Calculated properties

According to HISS, tetragonal Mn5Ga2Al [No. 139] (remark: not the ground state) has a DOS within ~0.2 eV of EF of 0.402 states/eV per atom, a spin polarization near EF of -43.66 % and a maximum local spin moment of 3.665 Bohr magnetons.
At the GGA-PBEsol level, Mn4Si7 [P-4c2] (-0.8% uniaxial strain along [001]) shows a theoretical band gap of 0.8 eV. Measurements on unstrained Mn4Si7 (P-4c2) find a band gap of 0.6 eV (from intrinsic conduction above 500 C, compositions MnSi1.73 to MnSi1.75).
According to r2SCAN+D3(BJ), triclinic C12H8Br2AgN4 [No. 2] (remark: doubtful: a missing or small moment may come from starting with too little spin, or none) has a theoretical band gap of 0.0 eV.
According to MACE-MPA-0 (machine-learned potential), monoclinic NpSi2 (neptunium disilicide) [No. 15] (ε_biax = +3% in the (001) plane) has a mean atomic volume of 19 Å3/atom.
At the MACE-MPA-0 (machine-learned potential) level, cubic TaRhCoCu [No. 216] (remark: without LO-TO splitting) shows a top zone-centre optical mode of 210 cm⁻¹.
At the HSE level, tetragonal lead tungstate (+1% axial strain along [001] at fixed cross-section) shows a theoretical smallest direct gap of 4.681 eV, a total energy per atom referenced to zero strain of 0.238 meV/atom and a tension-positive uniaxial stress of 0.910 GPa. Measurements on unstrained PbWO4 (scheelite, I41/a) find a band gap of 3.9 eV.
According to LDA, trigonal Ga5Sb3N7As [No. 156] has a DOS within ~0.4 eV of EF of 0.302 states/eV per atom.
At the MS1 level, rhombohedral ZnIn4P4Se [No. 160] (ε_biax = +0.8% in the (0001) plane) shows a theoretical smallest direct gap of 0.956 eV.
According to GGA-PBEsol, hexagonal Lu2AsTe [No. 194] (lattice fixed to that of Sc2AsTe) has an average nearest-neighbour interatomic distance of 2.745 angstrom and a mean distance d_avg of the 6 nearest atoms from the Lu site of 2.807 angstrom.
At the HSE level, triclinic CuTaVO6 [No. 1] (remark: not the ground state) shows a theoretical band gap of 3.0 eV.
According to MACE-MPA-0 (machine-learned potential), hexagonal NpPd3 [No. 194] (remark: without LO-TO splitting) has a top zone-centre optical mode of 172 cm⁻¹.
At the LDA level, Ca2Al2O5 [Immm] (on the lattice of Sr2Al2O5) shows an electron band mass of 0.49 m₀.
At the HSE06+D3 level, O1-NiO2 [P-3m1] (-1.6% uniaxial strain along [1-100]) (remark: doubtful: two programs disagree under rVV10) shows a theoretical smallest direct gap of 2.878 eV.
According to r²SCAN, ZnSbAs [P213] (at 1 GPa) has a cell length a of 6.405 angstrom, a density ρ of 6.626 g/cc, an average nearest-neighbour interatomic distance of 2.569 angstrom and a mean distance d_avg of the 6 nearest atoms from the Zn site of 2.679 angstrom.
At the PET-OMAD-S (machine-learned potential) level, tetragonal Mg8Ag6AlIn [No. 139] (remark: without LO-TO splitting) shows a top zone-centre optical mode of 258 cm⁻¹.
At the GGA-PBEsol level, tetragonal TiZrBi [No. 129] (remark: without LO-TO splitting) shows a top zone-centre optical mode of 222 cm⁻¹.
According to HSE, delta-Al3Ni2 (+1.5% shear, axes [1-100] and [0001]) has a theoretical band gap of 0.0 eV.
At the r²SCAN level, BaSb3 [P21/c] shows a mean atomic volume of 37 Å3/atom.
At the GFN1-xTB (tight binding) level, GaB4N3P2 [R3m] shows a mean atomic volume of 10 Å3/atom.
At the PBEsol+DMFT level, tetragonal CaFeNiSi2 [No. 119] (ε_biax = -1% in the (001) plane) shows a maximum long-time d-shell magnetic moment in the paramagnetic phase of 0.268 Bohr magnetons, a highest instantaneous on-site magnetic moment of the d electrons of 1.701 Bohr magnetons and a mass enhancement factor of 1.273.
According to PET-OMat-S (machine-learned potential), orthorhombic Cd5S3Te2 [No. 44] has a mean atomic volume of 30 Å3/atom.
At the PET-MAD-S 1.6+D3(BJ) (machine-learned potential) level, Zr2S3Se [C2/m] shows a B0 of 35 GPa.
At the GGA-PBEsol level, trigonal LaNaSeSO8 [No. 156] shows an electron band mass of 0.81 m₀.
At the SOGGA level, FeO2I [C2/m] shows a DOS within ~0.4 eV of EF of 0.788 states/eV per atom and a maximum local spin moment of 3.644 Bohr magnetons.
At the PET-OMat-S (machine-learned potential) level, tetragonal Ti2Mo2AgCu5 [No. 99] (remark: without LO-TO splitting) shows a top zone-centre optical mode of 278 cm⁻¹.
At the GLLB-SC level, rhombohedral HgCd3Zn4Te8 [No. 160] shows a theoretical smallest direct gap of 1.001 eV.
At the HSE06+D3 level, C3H5ClN2Se [P21/c] shows a mean first-shell distance at the Se site of 1.478 angstrom.
According to HSE, Hf2NbMo3 [R-3m] (-2% biaxial strain in the (0001) plane) has a mean atomic volume of 18 Å3/atom.
According to LDA, tetragonal Ta8Sb [No. 139] has a mean atomic volume of 18 Å3/atom.
At the HSE level, monoclinic Lu6P2SbAs3 [No. 8] shows a DOS within ~0.4 eV of EF of 0.094 states/eV per atom.
According to HSE06+D3(BJ), monoclinic C20H8S2 [No. 14] has a theoretical band gap of 2.6 eV.
At the HSE level, monoclinic CsKI2O6 [No. 6] (ε_biax = +1.5% in the (001) plane) shows a theoretical band gap of 4.4 eV.